| Formula | Case | Theory | Remark | Result |
|---|---|---|---|---|
| a-SiO2 slab with 4.1 surface OH per nm² | reaction CF3COOH → O2CCF3* + H* (opening one of the surface's Si-O bonds), 1.45 nm² cell, gas at 10 Pa | transition-state theory on ωB97M-V//r2SCAN+rVV10 | r2SCAN+rVV10 missed its lab check on sticking probabilities; a lower path may exist; one patch of a glass that a learned potential made; the product can fall back, so it assumes a further step that takes 1 s; the slab has a lower form; with estimated vibrations | common logarithm of the net per-site reaction rate in s⁻¹ at 150 °C, competition from other reactions ignored -9.0; common logarithm of the net per-site reaction rate in s⁻¹ at 250 °C, competition from other reactions ignored -9.2; common logarithm of the net per-site reaction rate in s⁻¹ at 350 °C, competition from other reactions ignored -10.2; common logarithm of the net per-site reaction rate in s⁻¹ at 450 °C, competition from other reactions ignored -10.8 |
| clean (110) facet of W | reaction Mo(PhEt)2 → C16H19Mo* + H* (by C-H scission; Mo(PhEt)2 = bis(ethylbenzene)molybdenum) at a full inhibitor layer of acetylacetone (enol) (bound by Hacac → C5H7O2* + ½ H2; 2.7 per nm²), 1.48 nm² cell, gas at 10 Pa | transition-state theory on optB88-vdW//r2SCAN+rVV10 | not checked against measurements; an unconfirmed saddle; assumes that the H is carried off; with estimated vibrations | common logarithm of the net per-site reaction rate in s⁻¹ at 150 °C, competition from other reactions ignored -10.5; common logarithm of the net per-site reaction rate in s⁻¹ at 250 °C, competition from other reactions ignored -9.1; common logarithm of the net per-site reaction rate in s⁻¹ at 350 °C, competition from other reactions ignored -8.1 |
| clean (0001) facet of Ru | reaction Hf(NEtMe)4 → C12H31HfN4* + H* (by C-H scission; Hf(NEtMe)4 = tetrakis(ethylmethylamido)hafnium) at a full inhibitor layer of aniline (bound by aniline → C6H6N* + ½ H2; 1.9 per nm²), less one molecule per cell,, 1.57 nm² cell, gas at 10 Pa | transition-state theory on optB88-vdW//r2SCAN+rVV10 | not checked against measurements; assumes that the H is carried off; with estimated vibrations | common logarithm of the net per-site reaction rate in s⁻¹ at 150 °C, competition from other reactions ignored 4.1; common logarithm of the net per-site reaction rate in s⁻¹ at 250 °C, competition from other reactions ignored 4.1; common logarithm of the net per-site reaction rate in s⁻¹ at 350 °C, competition from other reactions ignored 4.0 |
| amorphous Si3N4, surface groups: 4.3 NH2/nm² + 4.3 NH/nm² | reaction N-H* + MoO2Cl2 → N-MoO2Cl* + HCl at a full inhibitor layer of HCOOH (bound by HCOOH + NH2* → CHO2* + NH3; 4.3 per nm²), less one molecule per cell,, 1.16 nm² cell, gas at 10 Pa | transition-state theory on optB88-vdW//r2SCAN+rVV10 | not checked against measurements; its edge-sharing tetrahedra may be unusually reactive; one patch of a glass that a learned potential made; the slab has a lower form; with estimated vibrations | common logarithm of the net per-site reaction rate in s⁻¹ at 250 °C, competition from other reactions ignored -0.1; common logarithm of the net per-site reaction rate in s⁻¹ at 400 °C, competition from other reactions ignored -0.1; common logarithm of the net per-site reaction rate in s⁻¹ at 550 °C, competition from other reactions ignored 0.0 |